compound & space group & case & method & remark & axial hyperfine parameter b of ⁹¹Zr (defined by A∥ = a + 2b) [MHz] \\
\hline
monoclinic zirconia & P2$_{1}$/c & V$_{\mathrm{Zr}}$ defect, charge -3, spin 1/2, about C1 symmetry, nucleus: Zr with 7 O at 2.07 to 2.25 Å, 3.2 Å from the atom with the most spin & r2SCAN on HSE06 geometries & this charge is never the stable one; the isotropic part lacks core polarization; in a test radical the isotropic part was over 25% off the all-electron value & -0.09 \\